Crystal, Symmetry, Method, Remark, Heat of formation [eV per atom]
Al6PAs4Sb, P3m1, PET-OMat-S (machine-learned potential), -, -0.42
ZnSr2Si, "Amm2, no. 38", HSE, -, -0.31
InSc2YN4, "Pmmm, no. 47", GGA-PBEsol, -, -1.42
ZnBa2, "I4/mcm, no. 140", r²SCAN, -, -0.08
In5P3AsSb, "Cm, no. 8", r²SCAN, -, -0.33
Mg2Bi3As, C2, SCAN, -, -0.13
TaNa3S2Se2, "Fmm2, no. 42", r²SCAN, -, -1.26
HfCdN2, "R-3m, no. 166", SevenNet-l3i5 (machine-learned potential), -, -0.83
In2Pt2LaB, "P4/mmm, no. 123", DFT-LDA, doubtful: it includes the strain energy of another functional's geometry, -0.48
AuPtLaAl, "R3m, no. 160", HSE, doubtful: it includes the strain energy of another functional's geometry, -1.00
AgLaCdCa, "P4mm, no. 99", PET-OMat-S (machine-learned potential), -, -0.33
CaScCu2Al2, P-3m1, r²SCAN, -, -0.38
HfPt2SSe5, P3m1, r²SCAN, doubtful: it includes the strain energy of another functional's geometry, -0.81
Ca2KRbSb2, "P4mm, no. 99", r²SCAN, -, -0.99
NbBiO4, "P2/c, no. 13", optPBE-vdW, -, -2.36
In3YN4, "P-43m, no. 215", GGA-PBEsol, -, -0.35